Simulation summary

Task: estimate the RPBE//rev-vdW-DF2 result for the reaction Rh(acac)3* → Rh(CH3C(O)CHC(CH2)O)(acac)2* + H* on Rh(111) precovered with 0.6 acac per nm² (1.57 nm² cell, acac: acetylacetonate).
Answer: ΔE_a,app (covered − clean), with gas-phase reference states 0.34 eV

Task: estimate the optB88-vdW//rev-vdW-DF2 result for the reaction RuCp2* → Ru(Cp)* + (Cp)* on Ru(0001) precovered with 5.0 O per nm² (slab area 1.59 × 10⁻¹⁴ cm² per cell) (remark: the same calculation in rev-vdW-DF2 missed its lab check on clean surfaces' barriers; DFT didn't follow the whole path; the clean surface's value is doubtful).
Answer: ΔE_a,app (covered − clean), with gas-phase reference states 0.23 eV

Task: estimate the RPBE//rev-vdW-DF2 result for the reaction Cu(acac)2* → Cu(CH3C(O)CHC(CH2)O)(acac)* + H* on Al-terminated θ-CuAl2(001) precovered with 21.9 Cu per nm² (1.83 nm² cell, acac: acetylacetonate) (remark: counts from the reactant's rearranged layer; the top may be too high, as its layer is in a higher form than the reactant's; the layer is metastable; the clean surface was searched harder than the layer; it binds differently on the clean surface).
Answer: ΔE_a,app (covered − clean), with gas-phase reference states 1.97 eV

Task: estimate the optB88-vdW//rev-vdW-DF2 result for the reaction Ir(MeCp)(chd)* + O* → Ir(cyclo[C(CH2)CHCHCHCH])(chd)* + OH* on Ir(111) precovered with 7.4 O per nm² (1.61 nm² cell, chd: 1,3-cyclohexadiene) (remark: the same calculation in rev-vdW-DF2 missed its lab check on clean surfaces' barriers; the clean surface's cell may differ in width).
Answer: ΔE_a,app (covered − clean), with gas-phase reference states 0.73 eV

Q: What does r2SCAN+rVV10//rev-vdW-DF2 give for the reaction SiH3Cl* → SiH2Cl* + H* on Si-terminated tetragonal MoSi2(112) precovered with 12.1 O per nm² (1.24 nm² cell) (remark: the same calculation in rev-vdW-DF2 missed its lab check on clean surfaces' barriers; the layer has a lower arrangement that the search missed; the surface itself rearranges; may include a further rebuilding of the surface; it binds differently on the clean surface)?
A: The ΔE_a,app (covered − clean), with gas-phase reference states is 0.96 eV.

Q: What does r2SCAN+rVV10//rev-vdW-DF2 give for the reaction MoCl4* → MoCl3* + Cl* on Mo(110) precovered with 8.0 Cl per nm² (1.12 nm² cell) (remark: the same calculation in rev-vdW-DF2 missed its lab check on clean surfaces' barriers; the barrier may be far too high, as the path may not begin at the reactant's lowest pose)?
A: The ΔE_a,app (covered − clean), with gas-phase reference states is 5.56 eV.

Task: estimate the r2SCAN+rVV10//rev-vdW-DF2 result for the formation of AlI₂* and I* from AlI₃* on the Al/Ni-terminated NiAl(110) slab with Al preadsorbed at an areal density of 12.8 nm⁻² (slab area 0.94 × 10⁻¹⁴ cm² per cell) (remark: the same calculation in rev-vdW-DF2 missed its lab check on clean surfaces' barriers; the clean surface's value is doubtful).
Answer: ΔE_a,app (covered − clean), with gas-phase reference states 0.96 eV

Task: estimate the r2SCAN+rVV10//rev-vdW-DF2 result for the splitting of surface-bound MoCl₅ into adsorbed MoCl₄ and one chlorine adatom on the silicon-terminated (110) face of Mo₃Si precovered with 5.2 iodine atoms per square nanometer (slab area 1.35 × 10⁻¹⁴ cm² per cell) (remark: the same calculation in rev-vdW-DF2 missed its lab check on clean surfaces' barriers; it binds differently on the clean surface).
Answer: ΔE_a,app (covered − clean), with gas-phase reference states 1.94 eV

Q: What does rev-vdW-DF2 give for the reaction Ta((CH3)3CN)(N(CH3)2)3* → Ta((CH3)3CN)(CH3NCH2)(N(CH3)2)2* + H* on Al-terminated Al3Ta(110) precovered with 15.1 H per nm² (slab area 1.86 × 10⁻¹⁴ cm² per cell) (remark: this method missed its lab check on clean surfaces' barriers; it binds differently on the clean surface)?
A: The ΔE_a,app (covered − clean), with gas-phase reference states is 2.00 eV.

Task: estimate the RPBE//rev-vdW-DF2 result for the reaction Ni(acac)2* → Ni(acac)* + acac* on Ni/Si-terminated NiSi(111) precovered with 1.3 acac per nm² (1.54 nm² cell, acac: acetylacetonate) (remark: the saddle has no imaginary mode on a rigid slab; it binds differently on the clean surface; DFT didn't follow the whole path; the clean surface's value is doubtful).
Answer: ΔE_a,app (covered − clean), with gas-phase reference states 0.74 eV

Task: estimate the r2SCAN+rVV10//rev-vdW-DF2 result for the reaction Si3H8* → SiH3SiH2* + SiH3* on Si-terminated C54-TiSi2(111) precovered with 10.3 Cl per nm² (slab area 1.36 × 10⁻¹⁴ cm² per cell) (remark: the same calculation in rev-vdW-DF2 missed its lab check on clean surfaces' barriers; the layer has a lower arrangement that the search missed; the saddle has no imaginary mode on a rigid slab; the surface itself rearranges; counts from the reactant's rearranged layer; the top may be too high, as its layer is in a higher form than the reactant's; may include a further rebuilding of the surface; it binds differently on the clean surface).
Answer: ΔE_a,app (covered − clean), with gas-phase reference states 2.79 eV